{"compound": "cubic Zn3BeS4", "space_group": "No. 215", "method": "MPB, on r2SCAN with the gap of HSE06", "minimum center-to-center spacing of two waveguides at a wavelength of 1550 nm [nm]": 1913}
{"compound": "monoclinic Ag4HgGe2S7", "space_group": "No. 9", "method": "MPB, on r2SCAN with the gap of HSE06", "minimum center-to-center spacing of two waveguides at a wavelength of 1550 nm [nm]": 1504}
{"compound": "γ-GaSe", "space_group": "R3m", "method": "MPB, on r2SCAN with the gap of HSE06", "minimum center-to-center spacing of two waveguides at a wavelength of 1550 nm [nm]": 1407}
{"compound": "tetragonal CuGaSiSe4", "space_group": "No. 82", "system": "gap: HSE06, wavelength: 1550, height: 310", "method": "an index that was given by hand", "remark": "with an index that was given by hand", "minimum center-to-center spacing of two waveguides at a wavelength of 1550 nm [nm]": 1529, "n_max at 1550 nm": 2.60}
{"compound": "wurtzite-stannite copper zinc silicon selenide", "method": "MPB, on r2SCAN with the gap of HSE06", "minimum center-to-center spacing of two waveguides at a wavelength of 1550 nm [nm]": 1394}
{"compound": "Cu2In2SeS3", "space_group": "C2", "method": "MPB, on r2SCAN with the gap of HSE06", "minimum center-to-center spacing of two waveguides at a wavelength of 1550 nm [nm]": 1341}
{"compound": "AgHgTeF", "space_group": "Pmma", "method": "MPB, on r2SCAN with the gap of HSE06", "minimum center-to-center spacing of two waveguides at a wavelength of 1550 nm [nm]": 1292}
{"compound": "wurtz-stannite AgCd2GaS4", "method": "MPB, on r2SCAN+rVV10 with the gap of HSE06", "minimum center-to-center spacing of two waveguides at a wavelength of 1550 nm [nm]": 1788}